Calculated properties

| Compound | Case | Theory | Remark | Result |
|---|---|---|---|---|
| zinc-blende SiC | Ba on the Si site (BaSi), charge +2, 4 unpaired electrons, no free-carrier scattering, 1e20 defects/cm³ | HSE06 (partly with r²SCAN force constants) + T-matrix and Boltzmann transport | the same calculation in r2SCAN missed its lab check on dopants that give free carriers; leaves out scattering by the defect's spin or reorientation; may not be converged in the phonon mesh | lattice thermal conductivity at 300 K (with only the defect's mass change) 202 W/(m K) |
| wurtzite AlN | Ta in an interstitial position (Ta_i), charge +5, no free-carrier scattering, 1e20 defects/cm³, averaged over directions | r²SCAN + T-matrix and Boltzmann transport | this method missed its lab check on dopants that give free carriers; the defect's scattering is probably a little low | lattice thermal conductivity at 300 K (with only the defect's force-constant change, as if it had no mass) 130 W/(m K) |